First-principles data

Q: What does r²SCAN on r²SCAN+rVV10 geometries give for 2H-WS₂:Sb (P63/mmc, [Sb] = 7.7×10²⁰ cm⁻³, 2.08% of S sites) (ordered uncharged dopants in a bulk layered crystal, r2SCAN+rVV10-optimized lattice of the undoped material, spin-orbit effects ignored) (remark: the same calculation in HSE06 missed its lab check)?
A: The optical effective mass along c (undoped host with as many holes in rigid bands) is 0.957 m_e and the optical effective mass perpendicular to c (undoped host with as many holes in rigid bands) is 0.728 m_e.

Q: What does PBEsol on rescaled r²SCAN geometries give for Fᵢ in CoSi₂ (space group Fm3̄m) (other low-lying F configuration, 2 Si nearest neighbours, Co atoms displaced from ideal positions, 1.07 Å to nearest ideal Co site) (remark: not checked against measurements)?
A: The relative energy (above r2SCAN's most stable site, which has F next to 2 Si, host Co displaced off the lattice sites; without zero-point energy) is 0.01 eV.

Task: estimate the HSE result for an O vacancy near the interface of SiO₂ on the polar faces of Al₀.₂₅Ga₀.₇₅N (depth 4.1 Å in a-SiO₂ from interface 2 with the N face (0001̄) of Al₀.₂₅Ga₀.₇₅N, site with 2 Si neighbours, E_F = E_V(Al₀.₂₅Ga₀.₇₅N), referenced to isolated O₂ molecules) (remark: one site in one model; not checked against measurements).
Answer: formation energy (charge +2) 2.67 eV, formation energy (charge +1) 3.89 eV and formation energy (charge 0) 4.92 eV

Q: What does ωB97X-D3(BJ) give for gas-phase ligand exchange between B(CH₃)₃ and GeH₄ to form BH(CH₃)₂ and GeH₃CH₃?
A: The activation entropy at 298 K and 1 bar (from separated reactants, singlet path) is -167.7 J/(mol K) and the zero-point contribution to the activation enthalpy (from separated reactants, singlet path) is 18.4 kJ/mol.

Task: estimate the transition-state theory on ωB97M-V//r²SCAN+rVV10 with a CCSD(T) cluster correction result for the reaction H(g) + CH3* → CH4(g) (abstraction by a radical) at a surface C atom at a step's edge on 4H-SiC(0001) with bilayer-height steps and H termination away from the reaction site (C-H at a neighbouring site, 2.62 nm² periodic surface cell) (remark: r2SCAN+rVV10 missed its lab check on barriers).
Answer: log10 of the rate of crossing the barrier in s⁻¹ (from the gas at 1 Torr, per free site, 1100 °C) 1.2, log10 of the rate of crossing the barrier in s⁻¹ (from the gas at 1 Torr, per free site, 1350 °C) 1.8 and log10 of the rate of crossing the barrier in s⁻¹ (from the gas at 1 Torr, per free site, 1600 °C) 2.3

Task: estimate the r²SCAN result for the F_O defect in a-In-Ga-Zn-O with a cation ratio of In:Ga:Zn = 3:1:1 (at the oxygen site bound to zinc at 2.00 and 2.06 Å and to indium at 2.12 and 2.21 Å prior to defect formation) (remark: a learned potential made the glass; not checked against measurements; one site in one model).
Answer: Fermi level, counted upwards from the conduction band minimum, at which the ion takes two electrons and parts into a neutral O vacancy and a distant ion (charge +1) 1.06 eV

Task: estimate the LAK on r²SCAN geometries result for a Zn atom (bonded to 4 O at 1.93 to 2.06 Å) (the lower in coupling of 2 such) in amorphous In-Zn-O with In:Zn = 1:5 (quenched, defect-free, sample ID 4) (remark: such values missed their lab check; a learned potential made the glass).
Answer: quadrupole coupling C_Q of ⁶⁷Zn 17.1 MHz

Q: What does B3LYP-D4/C-PCM with no outer waters give for the [Bi(C₂HO₄)(H₂O)₆]2+ cation in aqueous media (dodecahedral, singlet, ligand bound by 2 carboxyl O, protonated at carboxyl O; ligand, in any protonation state: oxalate)?
A: The highest harmonic wavenumber is 3820 cm-1.

Task: estimate the HSE06-D3(BJ)//r²SCAN+rVV10 result for the etch step *TiCl2 + HCl(g) → *TiCl2-Cl + H (on 1 O), where Cl is shared with Ti (HCl splitting its H-Cl bond) on rutile TiO₂(110) slab chlorinated to 2.6 terminal Cl and 2.6 bridging Cl per square nanometer (site with one Ti having initial d(Ti–O) = 1.83, 1.84, 1.96, 2.01 Å and d(Ti–Cl) = 2.47, 2.50 Å, cell area 1.15 nm²) (remark: not checked against measurements; a higher saddle may lie on the way; includes the strain of a crowded layer; other bonds change too; sensitive to the slab's thickness; the product isn't quite the equation's; the saddle covers only a later part of the step; the saddle covers only part of the step).
Answer: reverse barrier 1.01 eV

Q: What does HSE06-D3(BJ)//r²SCAN+rVV10 give for the reaction Zr* + 4 F* + 2 CO(g) → Zr vacancy + ZrF4(CO)2(g) at a top Zr atom (originally bonded to 6 F; already out on the surface, 6.4 Å from its lattice site) on fluorinated m-ZrO₂(1̄11), F areal density 18.0 × 10¹⁴ cm⁻² (reconstructed surface, 1.33 nm² cell) (remark: not checked against measurements; the surface has many rebuilt forms, and lower ones may exist; the surface is metastable, as it has a lower form)?
A: The overall reaction energy per atom removed is 1.93 eV.

Task: estimate the r²SCAN result for Al on Si's site with added H near the interface of nitrided SiO2 on the polar faces of 4H-SiC (interface 1, nitrided SiO₂ against the Si face ((0001)) of 4H-SiC, 5.8 Å into the 4H-SiC) (remark: one site in one model; a metastable level in HSE06; the same calculation in HSE06 missed its lab check).
Answer: transition level above valence band of 4H-SiC (-1/-2) 1.45 eV

Task: estimate the GGA-PBEsol result for the band of the O-H stretch of OH bonded to Hf (the lower in wavenumber of 2 such; one mode per cell) at the reacting site before the step O-H* + O-Hf(OH)3* → (O)2Hf(OH)2* + H2O (earlier: HfCl4 binds at O-H and loses Cl as HCl, then H2O replaces the grafted group's Cl with OH, releasing HCl (three times)) on amorphous SiO₂ with 4.1 OH/nm² (cell area 1.5 nm²) (remark: not checked against measurements; one small patch, and a learned potential made the glass).
Answer: infrared intensity (per cell, field normal to the surface) 33 km/mol

Q: What does r²SCAN give for the Al_Sc–F_O center in bixbyite Sc₂O₃ (charge 0, C1 symmetry, atom: the defect's Al, with 5 O and 1 F as neighbours)?
A: The on-site force constant (stiffest axis, with all other atoms held) is 18.4 eV/Å², the on-site force constant (middle axis, with all other atoms held) is 15.1 eV/Å² and the on-site force constant (softest axis, with all other atoms held) is 12.1 eV/Å².

Task: estimate the PBEsol on r²SCAN geometries result for Na_Os in AlOs (space group Pm3̄m) (remark: not checked against measurements).
Answer: solution energy (against bulk Na and bulk Os) 2.28 eV

Task: estimate the r²SCAN ΔSCF on r²SCAN+rVV10 geometries result for a C atom (in C8H20N2OTa; bonded to N and 3 C) of the adsorbed product of the step O-Ta(NtBu)(NEt2)2* + H2O → O-Ta(NtBu)(NEt2)(OH)* + HNEt2 (earlier: Ta(NtBu)(NEt2)3 binds at O-H and loses NEt2 as HNEt2) on amorphous Ta₂O₅ with 4.7 OH groups/nm² (surface coverage 0.79 nm⁻²) (remark: not checked against measurements; one small patch, and a learned potential made the glass; the surface is metastable, as it has a lower form; the product may have lower forms).
Answer: core-level C 1s binding-energy shift (relative to C bonded to N and 3 C in gaseous Ta(NtBu)(NEt2)3) -0.44 eV, initial-state part of the C 1s shift (relative to C bonded to N and 3 C in gaseous Ta(NtBu)(NEt2)3) 0.33 eV and final-state (screening) part of the C 1s shift (relative to C bonded to N and 3 C in gaseous Ta(NtBu)(NEt2)3) -0.77 eV

Task: estimate the DD-r²SCAN result for the O_P–Sn_In center in InP (most favourable atomic arrangement for each defect charge) (remark: the pair may not be bound).
Answer: lowest principal value of the elastic dipole (positive if it expands the crystal) (charge +2, Fermi level at the valence band top) -6.1 eV, middle principal value of the elastic dipole (positive if it expands the crystal) (charge +2, Fermi level at the valence band top) -5.8 eV and highest principal value of the elastic dipole (positive if it expands the crystal) (charge +2, Fermi level at the valence band top) 1.6 eV